Simulation summary

Compound; Symmetry; Method; N(EF) [per eV per atom]
silver(II,III) oxide; #14; r2SCAN; 0.38
Sr2CaNbO6; C2/m; r2SCAN; 0.60
Sc3GeN; Pm-3m; r2SCAN; 0.56
HfNbSi; I4/mmm; r2SCAN; 0.45